Calculated properties

| Compound | Symmetry | Theory | Result |
|---|---|---|---|
| SrNiSn₂Ge | I4mm | r²SCAN | nearest-neighbour Ni–Ge distance 2.31 angstrom; nearest-neighbour Ni–Sn distance 2.57 angstrom; nearest-neighbour Sr–Ge distance 3.35 angstrom |
| Tl₂TmYSe₄ | P2/m | r²SCAN+rVV10 | nearest-neighbour Tm–Se distance 2.83 angstrom; nearest-neighbour Y–Se distance 2.86 angstrom; nearest-neighbour Tl–Se distance 3.27 angstrom |